At the DFT-r2SCAN level, Cl solute at the Rh Σ5(210)[001] STGB (fcc) (Rh-site substitution, solute areal density 6.19 nm⁻²) (remark: the solute changed the boundary's structure; the solute may have parted the grains) shows a minimum Cl-Rh internuclear distance of 2.31 angstrom, a Q_Bader of solute Cl of -0.47 e and a change in grain boundary normal expansion with respect to the clean boundary of 1.59 angstrom.